Calculated properties

Crystal	Symmetry	System	Method	Remark	Result
reaction AlH2(N(CH3)3)* → AlH2* + N(CH3)3* on Al-terminated θ-CuAl2(001)	-	-	harmonic transition-state theory on RPBE//rev-vdW-DF2	-	log10 k$_f$(200 °C) in s⁻¹ 5.6; log10 k$_f$(300 °C) in s⁻¹ 7.0; log10 k$_f$(400 °C) in s⁻¹ 8.0; log10 of the reverse reaction rate per site in s⁻¹ at unit coverages and 300 °C 9.1
O$_2$ molecule at an interstitial site in amorphous InGaZnO with an In:Ga:Zn ratio of 3:2:1	-	charge -1, as a superoxide ion, with O bonded to In at 2.31 Å, and O bonded to Ga at 2.16 Å, In at 2.47 Å	DFT-r2SCAN	a learned potential made the glass	oxygen–oxygen bond length 1.322 Å; highest defect-mode frequency in the harmonic, fixed-host approximation 1163 cm-1; Bader charge averaged over those O atoms -0.42 e
aqueous complex formation ([Sn(NH$_3$)$_3$(H$_2$O)$_2$]^2+ + NH$_3$ = [Sn(NH$_3$)$_4$]^2+ + 2 H$_2$O)	-	-	ωB97M-V/C-PCM//B3LYP-D4 with no outer waters	the same calculation in ωB97M-V/SMD missed its lab check	log₁₀ K$_{bind}$ (25 °C) 1.7
H-terminated Ge(110) (apart from the reaction site)	-	band of the bend of GeH bonded to four Ge (2 modes per cell) at the reacting site after the step GeH3* → GeH* + H2(g) (at two bonded surface atoms (Ge-GeH3 and Ge-H)), 1.4 nm² cell	r2SCAN+rVV10	not checked against measurements; this method's intensities are noisy on Si and Ge, and weak ones by twofold or more; the product may have lower forms	absolute IR intensity A per cell (E-field perpendicular to the surface) 1.2 km/mol
amorphous SiO2 with 4.1 OH per nm²	-	band of the O-H stretch of OH bonded to Si (2 modes per cell) at the reacting site before the step O-H* + SiMe3(NMe2) → O-SiMe2(NMe2)* + CH4, 1.5 nm² cell	r2SCAN+rVV10	not checked against measurements; one small patch, and a learned potential made the glass	absolute IR intensity A per cell (E-field perpendicular to the surface) 65 km/mol
P at the Ir/β-Si$_3$N$_4$ coincidence phase boundary, (111) plane of Ir against (0001) plane of β-Si$_3$N$_4$	-	one solute atom per 1.60 nm², matched at 25:3 surface cells, rotated by 30°, Si3N4 strained by 3.2% and 3.2%	DFT-PBEsol	not checked against measurements; an idealized interface, with no sites tried inside the Si3N4	min E$_{seg}$ vs. substitutional solute in bulk Ir (E$_{seg}$ < 0: segregation favored) -2.24 eV
Si$_3$N$_4$(0001) (β phase, NH$_2$: 6.0 nm⁻², NH: 6.0 nm⁻²)	-	C atom (in C4H10Al; bonded to 3 H and C; one of 2 alike) of the adsorbed product of the step N-H* + AlEt3 → N-AlEt2* + C2H6, coverage 0.67 per nm²	r2SCAN ΔSCF on r2SCAN+rVV10 geometries	not checked against measurements; the product may have lower forms	ΔE$_B$(C 1s) relative to C bound to 3 H and C in the free Al(C2H5)3 molecule -1.77 eV; initial-state part of the C 1s shift (relative to C bonded to 3 H and C in gaseous AlEt3) -0.62 eV; final-state (screening) part of the C 1s shift (relative to C bonded to 3 H and C in gaseous AlEt3) -1.15 eV
gas-phase reaction SiH3(hfac) → SiH3 + hfac	-	hfac: hexafluoroacetylacetonato	a collision-limit estimate on PBE0-D3(BJ)	not checked against measurements	log₁₀ of the upper-bound high-pressure-limit rate coefficient in s⁻¹ at 200 °C -23.3; log₁₀ of the upper-bound high-pressure-limit rate coefficient in s⁻¹ at 300 °C -15.8; log₁₀ of the upper-bound high-pressure-limit rate coefficient in s⁻¹ at 400 °C -10.6
adsorbed HI on Al-terminated RuAl(100)	-	-	rev-vdW-DF2	-	adsorption zero-point energy difference, adsorbed minus free state 0.02 eV; sum of net atomic Bader charges over the adsorbate -0.15 e; Δφ on adsorption at 1.07 nm² per adsorbate -0.02 eV; harmonic ν$_{max}$ of the adsorbate 1857 cm-1
clean Pt(111) surface	-	one impact of a neutral 14.3 eV Xe atom, incident at 45° from the normal, on a line that passes 0.94 Å from Pt at the top and 1.90 Å from Pt at the top, slab at 0 K, depths below the host's highest atom, negative above it	r2SCAN molecular dynamics	one trajectory, not a mean	change in potential energy ΔU at t = 90.4 fs 3.92 eV; change in potential energy ΔU at t = 101.5 fs 5.11 eV; change in potential energy ΔU at t = 130.6 fs 3.53 eV; change in potential energy ΔU at t = 170.1 fs 3.10 eV; change in potential energy ΔU at t = 228.3 fs 3.52 eV; change in potential energy ΔU at t = 267.2 fs 3.13 eV
Zr(NEtMe)4 adsorbed on Si(100)-(2×1), with one H on each dimer atom	-	coverage 0.42 per nm², intact	rev-vdW-DF2//r2SCAN+rVV10	not checked against measurements	electronic adsorption energy ΔE$_{ads}$, exothermic negative -0.67 eV
initially unpassivated AlN(10$\bar{1}$0) with fluorine adsorbed to an areal density of 4.3 atoms/nm²	-	0.93 nm² cell	r2SCAN+rVV10	a rebuilt layer, which a real surface needn't reach; from a provisional projection	baseline mean ICOHP per surviving Al–N back bond, prior to modification, surface Al that goes on to bond 1 added F -5.69 eV; mean ICOHP of the intact Al–N back bonds after modification, for surface Al bonded to 1 added F -5.75 eV
CuAu-ordered GaAlAs2	P-4m2	Mn on Ga's site, an ordered alloy	DD-RSH-CAM	this method missed its lab check	highest stable charge state 0.00 e; lowest stable net charge -1 e
adsorbed SiCl$_3$ on Si-terminated NbSi$_2$(10$\bar{1}$2)	-	-	rev-vdW-DF2	this method missed its lab check	E$_f$ [HCl(g)/SiH$_4$(g)/H$_2$(g) reference] -3.30 eV
rutile TiO2 with 2 Al for Ti and 1 O vacancy in 16 formula units	-	lowest arrangement found, (101) film at 0% biaxial strain, space group Fmm2, the ideal rutile cell's axes, single domain at 0 K and fixed strain	DFT (LDA)	the same calculation in r2SCAN+rVV10 missed its lab check; functionals give different space groups; for one orientation of the dopants; the cell is polar, so this may be a frozen ferroelectric's response; r2SCAN+rVV10 missed a lab check of how strain shifts anatase's soft mode; undoped rutile TiO2 comes out much too soft	out-of-plane polarization change ΔP$_⊥$ under a field of 1 MV/cm applied in the softer sense 15.54 μC cm⁻²; dielectric energy storage density under 1 MV/cm perpendicular to the film for the softer field sign 6.13 J/cm³
gas-phase dissociation Hf(NMe2)3(OiPr) → Hf(NMe2)2(OiPr) + NMe2	-	-	r2SCAN-D4//ωB97X-D3(BJ)	not checked against measurements	ΔE$_{diss}$(0 K) 3.82 eV